DFT results

Q: What does optB86b-vdW give for a 5-layer stack of BN in Ab Ca Ab Bc Cb stacking (anion positions in capital letters, lowest atomic plane first) (remark: not checked against measurements)?
A: The valence band maximum relative to the vacuum above is -5.765 eV and the conduction band minimum relative to the vacuum above is -1.698 eV.

Task: estimate the rev-vdW-DF2 with spin-orbit coupling result for single-layer WS₂ stacked on polar single-layer Al₂Se₃ with the α-In₂Se₃ structure (2×2 WS₂ on the tetrahedral side of a √3×√3 polar layer strained to match, 30° twist, P toward WS₂) (remark: not checked against measurements).
Answer: valence band maximum relative to the vacuum above (at Γ in the supercell's folded zone) -4.573 eV, share of the valence band maximum on layer 1 from the bottom 100 %, share of the valence band maximum on layer 2 from the bottom 0.00 %, conduction band minimum relative to the vacuum above (at K in the supercell's folded zone) -4.123 eV, share of the conduction band minimum on layer 1 from the bottom 1 % and share of the conduction band minimum on layer 2 from the bottom 99 %

Task: estimate the rev-vdW-DF2 with spin-orbit coupling result for a 6-layer stack of H-MoTe2 in AbA BcB CaC AbA BcB CaC stacking (sites lettered from the bottom, anions in capitals) (remark: not checked against measurements).
Answer: valence band maximum relative to the vacuum above (at K) -4.956 eV, share of the valence band maximum on layer 1 from the bottom 0.00 %, share of the valence band maximum on layer 2 from the bottom 0.00 %, share of the valence band maximum on layer 3 from the bottom 0.00 %, share of the valence band maximum on layer 4 from the bottom 0.00 % and share of the valence band maximum on layer 5 from the bottom 2 %

Q: What does optB86b-vdW give for a bilayer of WSSe (S-W-Se from the bottom) in AbA BaB stacking (anion positions in capital letters, lowest atomic plane first) (remark: not checked against measurements)?
A: The valence band maximum relative to the vacuum above is -4.537 eV and the conduction band minimum relative to the vacuum above is -3.495 eV.

Q: What does r2SCAN+rVV10 give for an antiparallel bilayer of SnS2 on H-MoTe2 in AbA CbA stacking (site order bottom to top, uppercase = anion, coherently strained layers) (remark: not checked against measurements)?
A: The valence band maximum relative to the vacuum above (at K) is -5.249 eV, the share of the valence band maximum on layer 1 from the bottom is 100 %, the share of the valence band maximum on layer 2 from the bottom is 0.00 %, the conduction band minimum relative to the vacuum above (at M) is -5.030 eV, the share of the conduction band minimum on layer 1 from the bottom is 8 % and the share of the conduction band minimum on layer 2 from the bottom is 92 %.

Task: estimate the DFT (LDA) result for antiparallel bilayer HfS₂ with AbC AcB stacking (biaxially strained by +2%, stacking written from the bottom layer up, anion sites capitalized) (remark: not checked against measurements).
Answer: valence band maximum relative to the vacuum above -6.496 eV and conduction band minimum relative to the vacuum above -5.364 eV

Task: estimate the r2SCAN+rVV10 result for an AbbA CaB-stacked parallel ZrS₂-on-GaSe heterobilayer (site order bottom to top, uppercase = anion, coherently strained layers) (remark: not checked against measurements).
Answer: valence band maximum relative to the vacuum above (at 0.17 of the way from Γ to K) -6.036 eV, share of the valence band maximum on layer 1 from the bottom 92 %, share of the valence band maximum on layer 2 from the bottom 8 %, conduction band minimum relative to the vacuum above (at M) -5.243 eV, share of the conduction band minimum on layer 1 from the bottom 1 % and share of the conduction band minimum on layer 2 from the bottom 99 %

Q: What does rev-vdW-DF2 with spin-orbit coupling give for a stack of α-In2Se3 (fourfold side up), α-In2Se3 (fourfold side down) and α-In2Se3 (fourfold side down) (bottom to top) in AcBbA BaAcB AbBcA stacking (anion positions in capital letters, lowest atomic plane first) (remark: not checked against measurements; rough, as the gap is nearly or fully closed)?
A: The valence band maximum relative to the vacuum above (at 0.30 of the way from Γ to M) is -6.458 eV, the share of the valence band maximum on layer 1 from the bottom is 0.00 %, the share of the valence band maximum on layer 2 from the bottom is 0.00 %, the share of the valence band maximum on layer 3 from the bottom is 100 %, the conduction band minimum relative to the vacuum above (at 0.08 of the way from Γ to K) is -6.470 eV and the share of the conduction band minimum on layer 1 from the bottom is 3 %.

Q: What does DFT (LDA) give for a 0°-aligned MoSe₂/MoSe₂ bilayer (bottom layer AbA, top layer BcB) (compressive normal stress of 0.5 GPa across the layers, letters run bottom to top, capital letters denote anions) (remark: not checked against measurements)?
A: The valence band maximum relative to the vacuum above is -5.290 eV and the conduction band minimum relative to the vacuum above is -4.236 eV.

Task: estimate the DFT (LDA) result for a 5-layer stack of WS2 in AbA BcB CaC AbA BaB stacking (sites lettered from the bottom, anions in capitals) (remark: not checked against measurements).
Answer: valence band maximum relative to the vacuum above -5.338 eV and conduction band minimum relative to the vacuum above -4.428 eV

Q: What does DFT (LDA) give for an antiparallel bilayer of SnSe2 in AbC AcB stacking (sites lettered from the bottom, anions in capitals) (remark: not checked against measurements)?
A: The valence band maximum relative to the vacuum above is -5.998 eV and the conduction band minimum relative to the vacuum above is -5.503 eV.

Task: estimate the rev-vdW-DF2 result for 1L PtSe₂ on 1L HfS₂ in parallel orientation with AbC BcA registry (site order bottom to top, uppercase = anion, coherently strained layers) (remark: not checked against measurements).
Answer: valence band maximum relative to the vacuum above -5.750 eV and conduction band minimum relative to the vacuum above -5.257 eV

Q: What does HSE06 on r2SCAN+rVV10 geometries give for a 5-layer WSe₂ slab with the stacking sequence AbA BcB AbA BcB AbA (anion positions in capital letters, lowest atomic plane first) (remark: not checked against measurements)?
A: The valence band maximum relative to the vacuum above (at Γ) is -5.214 eV, the share of the valence band maximum on layer 1 from the bottom is 6 %, the share of the valence band maximum on layer 2 from the bottom is 27 %, the share of the valence band maximum on layer 3 from the bottom is 36 %, the share of the valence band maximum on layer 4 from the bottom is 27 % and the share of the valence band maximum on layer 5 from the bottom is 6 %.

Q: What does rev-vdW-DF2 give for an antiparallel bilayer of SnS2 in AbC AcB stacking (under a vertical pressure of 1 GPa, sites lettered from the bottom, anions in capitals) (remark: not checked against measurements)?
A: The valence band maximum relative to the vacuum above is -6.869 eV and the conduction band minimum relative to the vacuum above is -5.536 eV.

Q: What does rev-vdW-DF2 with spin-orbit coupling give for a bilayer of MoSSe (S-Mo-Se from the bottom) on MoSe2 in AbA BcB stacking (sites lettered from the bottom, anions in capitals, strained to a common lattice) (remark: not checked against measurements)?
A: The valence band maximum relative to the vacuum above (at Γ) is -4.803 eV, the share of the valence band maximum on layer 1 from the bottom is 52 %, the share of the valence band maximum on layer 2 from the bottom is 48 %, the conduction band minimum relative to the vacuum above (at K) is -4.009 eV, the share of the conduction band minimum on layer 1 from the bottom is 0.00 % and the share of the conduction band minimum on layer 2 from the bottom is 100 %.

Task: estimate the optB86b-vdW result for monolayer PtS2 on a polar monolayer of α-In2Se3-type Ga2S3 (1×1 on 1×1 cells, the polar layer strained to fit, the polar layer's dipole towards PtS2, which lies on its fourfold side) (remark: not checked against measurements).
Answer: valence band maximum relative to the vacuum above -5.567 eV and conduction band minimum relative to the vacuum above -4.726 eV

Q: What does rev-vdW-DF2 give for a 4-layer stack of MoS2 in AbA BcB CaC BcB stacking (sites lettered from the bottom, anions in capitals) (remark: not checked against measurements)?
A: The valence band maximum relative to the vacuum above is -5.520 eV and the conduction band minimum relative to the vacuum above is -4.540 eV.

Q: What does optB86b-vdW give for a parallel bilayer of InSe in AbbA BccB stacking (at +1% biaxial strain, sites lettered from the bottom, anions in capitals) (remark: not checked against measurements)?
A: The valence band maximum relative to the vacuum above is -5.775 eV and the conduction band minimum relative to the vacuum above is -4.902 eV.

Q: What does PBEsol with spin-orbit coupling give for a single layer of SnS-type SnSe (ε_zigzag = +4%, armchair axis fixed, relaxed from a polar configuration) (remark: not checked against measurements; the polar form is unstable; another form is lower than the polar one)?
A: The valence band maximum relative to the vacuum above (at 0.83 of the way from Γ to Y) is -4.309 eV and the conduction band minimum relative to the vacuum above (at 0.80 of the way from Γ to X) is -3.803 eV.

Task: estimate the DFT (LDA) result for a stack of MoS2, WS2 and WS2 (bottom to top) in AbA BaB CbC stacking (site order bottom to top, uppercase = anion, coherently strained layers) (remark: not checked against measurements).
Answer: valence band maximum relative to the vacuum above -5.316 eV and conduction band minimum relative to the vacuum above -4.299 eV

Q: What does rev-vdW-DF2 give for a parallel bilayer of CdI2-type CaCl2 on InSe in AbbA BcA stacking (sites lettered from the bottom, anions in capitals, strained to a common lattice) (remark: not checked against measurements)?
A: The valence band maximum relative to the vacuum above is -6.015 eV and the conduction band minimum relative to the vacuum above is -4.545 eV.

Task: estimate the rev-vdW-DF2 with spin-orbit coupling result for a bilayer of WSSe (S-W-Se from the bottom) on MoSSe (S-Mo-Se from the bottom) in AbA CbC stacking (site order bottom to top, uppercase = anion, coherently strained layers) (remark: not checked against measurements).
Answer: valence band maximum relative to the vacuum above (at Γ) -4.709 eV, share of the valence band maximum on layer 1 from the bottom 75 %, share of the valence band maximum on layer 2 from the bottom 25 %, conduction band minimum relative to the vacuum above (at 0.55 of the way from Γ to K) -3.667 eV, share of the conduction band minimum on layer 1 from the bottom 13 % and share of the conduction band minimum on layer 2 from the bottom 87 %

Q: What does DFT (LDA) give for a bilayer of GaSe-type Ga2SSe (Se-Ga-Ga-S from the bottom) on H-MoTe2 in AbA BaaB stacking (site order bottom to top, uppercase = anion, coherently strained layers) (remark: not checked against measurements)?
A: The valence band maximum relative to the vacuum above is -5.427 eV and the conduction band minimum relative to the vacuum above is -4.344 eV.

Q: What does HSE06 on r2SCAN+rVV10 geometries give for antiparallel bilayer PtSe₂ with AbC AcB stacking (compressive normal stress of 8 GPa across the layers, letters run bottom to top, capital letters denote anions) (remark: not checked against measurements)?
A: The valence band maximum relative to the vacuum above (at 0.17 of the way from Γ to K) is -5.061 eV, the share of the valence band maximum on layer 1 from the bottom is 53 %, the share of the valence band maximum on layer 2 from the bottom is 47 %, the conduction band minimum relative to the vacuum above (at 0.50 of the way from Γ to M) is -4.294 eV, the share of the conduction band minimum on layer 1 from the bottom is 45 % and the share of the conduction band minimum on layer 2 from the bottom is 55 %.

Task: estimate the r2SCAN+rVV10 result for single-layer PtSe₂ stacked on polar single-layer Ga₂Se₃ with the α-In₂Se₃ structure (1x1 on 1x1, misfit strain in the polar layer, its P away from PtSe₂, 6-coordinate side at the interface) (remark: not checked against measurements).
Answer: valence band maximum relative to the vacuum above (at 0.31 of the way from Γ to K) -5.916 eV, share of the valence band maximum on layer 1 from the bottom 18 %, share of the valence band maximum on layer 2 from the bottom 82 %, conduction band minimum relative to the vacuum above (at M) -4.931 eV, share of the conduction band minimum on layer 1 from the bottom 95 % and share of the conduction band minimum on layer 2 from the bottom 5 %

Q: What does r2SCAN+rVV10 give for an α-In2Se3-type monolayer of Ga2Se3 (at +2% biaxial strain, relaxed from a polar start, fourfold metal below and sixfold above) (remark: not checked against measurements; another form is lower than the polar one)?
A: The valence band maximum relative to the vacuum above (at 0.33 of the way from Γ to M) is -6.510 eV and the conduction band minimum relative to the vacuum above (at Γ) is -5.205 eV.

Task: estimate the optB86b-vdW result for an AbA-BcB-stacked bilayer of Janus WSSe (S-W-Se, bottom to top) on MoSe₂ (site order bottom to top, uppercase = anion, coherently strained layers) (remark: not checked against measurements).
Answer: valence band maximum relative to the vacuum above -4.715 eV and conduction band minimum relative to the vacuum above -3.611 eV

Q: What does r2SCAN+rVV10 give for an antiparallel bilayer of GaS on H-MoTe2 in AbA CbbC stacking (site order bottom to top, uppercase = anion, coherently strained layers) (remark: not checked against measurements)?
A: The valence band maximum relative to the vacuum above (at K) is -5.060 eV, the share of the valence band maximum on layer 1 from the bottom is 100 %, the share of the valence band maximum on layer 2 from the bottom is 0.00 %, the conduction band minimum relative to the vacuum above (at K) is -3.931 eV, the share of the conduction band minimum on layer 1 from the bottom is 100 % and the share of the conduction band minimum on layer 2 from the bottom is 0.00 %.

Q: What does rev-vdW-DF2 give for a stack of WSe2, MoSe2 and WSe2 (bottom to top) in AbA BcB AbA stacking (sites lettered from the bottom, anions in capitals, strained to a common lattice) (remark: not checked against measurements)?
A: The valence band maximum relative to the vacuum above is -5.160 eV and the conduction band minimum relative to the vacuum above is -4.055 eV.

Q: What does rev-vdW-DF2 with spin-orbit coupling give for the AbA CaC stacking configuration of the H-WSTe-on-MoSe₂ bilayer (S-W-Te, S facing MoSe₂) (site order bottom to top, uppercase = anion, coherently strained layers) (remark: not checked against measurements)?
A: The valence band maximum relative to the vacuum above (at Γ) is -3.836 eV, the share of the valence band maximum on layer 1 from the bottom is 55 %, the share of the valence band maximum on layer 2 from the bottom is 45 %, the conduction band minimum relative to the vacuum above (at 0.56 of the way from Γ to K) is -3.350 eV, the share of the conduction band minimum on layer 1 from the bottom is 5 % and the share of the conduction band minimum on layer 2 from the bottom is 95 %.

Task: estimate the r2SCAN+rVV10 result for monolayer HfS2 on a polar monolayer of α-In2Se3-type Ga2S3 (1×1 on 1×1 cells, the polar layer strained to fit, the polar layer's dipole away from HfS2, which lies on its sixfold side) (remark: not checked against measurements).
Answer: valence band maximum relative to the vacuum above (at Γ) -6.734 eV, share of the valence band maximum on layer 1 from the bottom 0.00 %, share of the valence band maximum on layer 2 from the bottom 100 %, conduction band minimum relative to the vacuum above (at M) -5.174 eV, share of the conduction band minimum on layer 1 from the bottom 18 % and share of the conduction band minimum on layer 2 from the bottom 82 %

Q: What does rev-vdW-DF2 give for the Ga₂S₃/Ga₂S₃ bilayer with α-In₂Se₃-type layers, sixfold sides facing each other and stacking sequence AbBcA BaCcB (anion positions in capital letters, lowest atomic plane first) (remark: not checked against measurements)?
A: The valence band maximum relative to the vacuum above is -5.501 eV and the conduction band minimum relative to the vacuum above is -3.970 eV.